Computed values

At the r2SCAN meta-GGA level, hexagonal Pd2Ge (r2SCAN structure) shows a specific Sharvin conductance, (0001) plane of 0.522 ×10¹⁵ S/m², a specific Sharvin conductance, (10-10) plane of 0.398 ×10¹⁵ S/m², a specific Sharvin conductance, (11-20) plane of 0.400 ×10¹⁵ S/m² and a specific Sharvin conductance, (10-11) plane of 0.481 ×10¹⁵ S/m².